Computed values

[PET-OMat-S (machine-learned potential)] TaNb6Mo2 (space group C2/m): formation enthalpy = -0.1 eV per atom
[optPBE-vdW] Y2CrMoCSi2 (space group Cm) (remark: doubtful: it includes the strain energy of another functional's geometry): formation enthalpy = -0.6 eV per atom
[revTPSS] triclinic BiTaO4 (space group P-1) (remark: doubtful: it includes the strain energy of another functional's geometry): formation enthalpy = -2.2 eV per atom
[DFT-HSE06] orthorhombic VPt2Pd6 (space group Fmmm) (remark: doubtful: it includes the strain energy of another functional's geometry): formation enthalpy = -0.3 eV per atom